Crystal & Space group & Case & Theory & a-axis length [Å] & Lattice parameter b [Å] & Unit cell dimension c [Å] & Mean dopant-site bond length (CN = 4) [Å] & Volume change per atom [%] \\
\hline
GeSi$_2$N$_4$ & Pm & In$_{Ge}$ (site 1 of 2), 1/4 substitution & PBE & 7.808 & 3.015 & 7.934 & 2.033 & 3.551 \\